SiO(C₇H₄O₃)(OH)₂²⁻ ion in water solution, tetrahedral, singlet, ligand bound by 1 phenolic O; ligand, in any protonation state: salicylate / B3LYP-D4/C-PCM with no outer waters / Si–O bond length to the phenolic donor 1.696 Å / length of the terminal Si–oxo bond 1.567 Å / smallest Si–O bond length to a hydroxido ligand 1.653 Å / largest Si–O(hydroxido) bond distance 1.671 Å